Simulation summary

compound	space group	case	method	result
V2SnO6 (11-20) surface	P-31m	slab thickness = 9.7 Å	DFT (LDA)	electronic DOS in a window of about ±0.2 eV centered on the Fermi energy 0.231 states/eV per atom; spin polarization near the Fermi level 50.16 %; max. atomic spin moment ms 0.700 μ_B
V7W6 (10-11) surface	R-3m	slab thickness = 12.6 Å	DFT-PBEsol	electronic DOS in a window of about ±0.2 eV centered on the Fermi energy 1.056 states/eV per atom
Ti5RhSb2 (101) surface	I4/mcm	slab thickness = 11.5 Å	r2SCAN+SOC	electronic DOS in a window of about ±0.2 eV centered on the Fermi energy 1.107 states/eV per atom
Hf4CuP (101) surface	P4/mcc	slab thickness = 6.0 Å	r2SCAN+SOC	electronic DOS in a window of about ±0.2 eV centered on the Fermi energy 0.968 states/eV per atom